First-principles data

With r2SCAN, we obtain for KSiBO$_{4}$ in I$\bar{4}$, no. 82 a net magnetization of 0.00 μB per atom.
With r2SCAN+rVV10, we obtain for La$_{4}$O$_{4}$Se$_{3}$ in Amm2, no. 38 a net magnetization of 0.00 μB per atom.